{"compound": "Hf3Pb2C2", "space_group": "No. 12", "method": "r2SCAN", "bulk modulus B0 [GPa]": 82}
{"compound": "Mn4Co4Rh4SnSb3", "space_group": "Cmmm", "method": "r2SCAN", "average volume per atom [Å3/atom]": 14.6}
{"compound": "V10Ge5C6", "space_group": "No. 187", "method": "r2SCAN", "average volume per atom [Å3/atom]": 11.5}
{"compound": "Be4PoSe3", "space_group": "No. 31", "method": "r2SCAN+rVV10", "average volume per atom [Å3/atom]": 18.9}
{"compound": "potassium aluminum tungstate", "space_group": "No. 164", "method": "DD-r2SCANH with spin-orbit coupling", "calculated Eg [eV]": 8.28}
{"compound": "ordered Na3OI0.5Br0.5", "space_group": "No. 225", "method": "HSE06", "calculated direct band gap [eV]": 3.53, "calculated band gap with SOC [eV]": 3.49}
{"compound": "TiCoZn2", "space_group": "I4/mmm", "method": "r2SCAN", "magnetic moment [μB/atom]": 0.00}
{"compound": "Pt2B", "space_group": "P63/mmc", "method": "r2SCAN", "magnetic moment [μB/atom]": 0.00}
{"compound": "Sb3Te2S", "space_group": "P-3m1", "system": "neutral S vacancy, S-rich", "method": "r2SCAN+rVV10", "formation energy E_f [eV]": 1.87}
{"compound": "Zn4PSeSCl", "space_group": "No. 82", "system": "(1 0 0) slab", "method": "r2SCAN", "remark": "perhaps lowered by a distortion", "surface energy per unit area [J m-2]": 0.65}
{"compound": "Cs3BiO3", "space_group": "No. 217", "method": "HSE06", "average volume per atom [Å3/atom]": 30.0}
{"compound": "LiYGe", "space_group": "Pnma", "method": "r2SCAN", "density [g/cm^3]": 4.66, "energy relative to competing phases [meV/atom]": 9, "E_coh [eV/atom]": 4.00, "DOS(EF) [per eV per atom]": 0.12}
{"compound": "lithium indium oxide", "space_group": "No. 166", "system": "(0001) slab", "method": "r2SCAN", "ionization potential (IP) [eV]": 4.59}
{"compound": "γ-P3N5", "space_group": "Imm2", "method": "r2SCAN", "density [g/cm^3]": 3.61, "energy relative to competing phases [meV/atom]": 88, "E_coh [eV/atom]": 4.60, "expt.": "density 3.65 g/cm³ (γ)"}
{"compound": "Ba10V6O25", "space_group": "P-6", "system": "(10-11) surface", "method": "r2SCAN+rVV10", "surface energy per unit area [J m-2]": 0.72}
{"compound": "BaLaY4O8", "space_group": "Amm2", "method": "r2SCAN", "formation energy [eV/atom]": -3.56}
{"compound": "Ruddlesden–Popper Sr3Ti2O7", "space_group": "No. 139", "system": "point defect Cu_i", "method": "r2SCAN, against HSE06's band edges", "depth ΔE of the deepest defect level from the closer of Ec and Ev [eV]": 1.40}
{"compound": "Cs2In2Sb2As", "space_group": "No. 14", "method": "PBEsol", "weighted surface energy γ̄ (Wulff shape) [J m-2]": 0.26, "area fraction of the dominant facet family in the Wulff shape [%]": 37, "flatness of the Wulff polyhedron": 1.99, "degree of elongation of the equilibrium particle shape": 1, "ECS sphericity": 0.84, "energy of formation for a particle 5 nanometres in size [eV/atom]": -0.318}
{"compound": "ordered K1.75Na0.25Sn2O3", "space_group": "No. 155", "system": "(01-12) slab", "method": "r2SCAN", "surface energy per unit area [J m-2]": 0.50}
{"compound": "BiRuSe", "space_group": "No. 14", "system": "(1 0 0) slab", "method": "r2SCAN", "surface energy per unit area [J m-2]": 0.95}
{"compound": "Li2BaAl2O2N2", "space_group": "No. 84", "method": "r2SCAN", "density [g/cm^3]": 4.13, "E_coh [eV/atom]": 5.04}
{"compound": "VNF", "space_group": "P4/mmm", "method": "r2SCAN", "magnetic moment [μB/atom]": 0.28}
{"compound": "CuInMo2O8", "space_group": "No. 2", "method": "r2SCAN", "density [g/cm^3]": 4.20, "energy relative to competing phases [meV/atom]": 41, "E_coh [eV/atom]": 5.16}
{"compound": "Ag2Ga2Te3S", "space_group": "C2", "system": "(101) surface", "method": "r2SCAN+rVV10", "surface energy per unit area [J m-2]": 0.43}